Task: estimate the DFT-r2SCAN result for a Pb<sub>2</sub>AcNaS<sub>4</sub>(100) slab [I4/mmm, tetragonal] (8.9 Å film).
Answer: electron affinity (EA) 3.04 eV

Task: estimate the DFT-HSE06 result for a Zn<sub>3</sub>Se<sub>2</sub>Te(10-10) slab [P6<sub>3</sub>mc, hexagonal] (3.5 Å film).
Answer: electron affinity (EA) 2.99 eV

Task: estimate the PBEsol+D3 result for a sheet of SnAs [R3m, rhombohedral] (3 layers).
Answer: electron affinity (EA) 4.53 eV

Task: estimate the HISS result for Ti substituting for Hf (12-fold site) in a sheet of HfSTe (1 in 12) (remark: doubtful).
Answer: electron affinity (EA) 4.94 eV

Task: estimate the SCAN result for an AuRbC<sub>2</sub>(110) slab [P4/mmm, tetragonal] (6.3 Å film).
Answer: electron affinity (EA) 2.47 eV

Task: estimate the HISS result for a MnScCsBr<sub>6</sub>(11-20) slab [P312, trigonal] (13.6 Å film).
Answer: electron affinity (EA) 3.12 eV

Task: estimate the DFT (LDA) result for a neutral Ge-on-S antisite (site 3 of 3) in a sheet of InGeS3 (30-atom cell) (remark: doubtful).
Answer: electron affinity (EA) 4.84 eV

Q: What does DFT-r2SCAN give for a TaYO<sub>4</sub>(110) slab [I4<sub>1</sub>md, tetragonal] (9.8 Å film)?
A: The electron affinity (EA) is 3.08 eV.

Q: What does DFT-PBEsol give for the (010) surface of Pb5S3Te2 [R-3m] (8.7 Å film)?
A: The electron affinity (EA) is 3.62 eV.

Experimentally, ZnSe (F-43m) has an electron affinity of 4.06 eV.
Task: estimate the optB88-vdW result for a ZnSe(11-20) slab [R3m, rhombohedral] (4.0 Å film).
Answer: electron affinity (EA) 3.01 eV

Task: estimate the BLYP result for a neutral oxygen vacancy (VO) (site 2 of 3) in a sheet of As<sub>2</sub>O<sub>3</sub> (20-atom cell).
Answer: electron affinity (EA) 2.31 eV

Task: estimate the DFT-PBEsol result for a Cu<sub>2</sub>CaSrP<sub>2</sub>(11-20) slab [P-3m1, trigonal] (6.0 Å film).
Answer: electron affinity (EA) 3.46 eV

Task: estimate the HSEsol result for a sheet of Ge2O3.
Answer: electron affinity (EA) 1.71 eV

Q: What does DFT-HSE06 give for a β-ZrBaF<sub>6</sub>(110) slab (9.5 Å film)?
A: The electron affinity (EA) is 1.26 eV.

Task: estimate the DFT (LDA) result for the (010) surface of Al2GaPAs2 [Imm2] (11.9 Å film).
Answer: electron affinity (EA) 4.39 eV

Task: estimate the DFT-HSE06 result for the (010) surface of Fr2Zn2Te3 [C2/m] (6.7 Å film) (remark: doubtful: the cell's symmetry or starting geometry may have kept it from a lower structure).
Answer: electron affinity (EA) 2.26 eV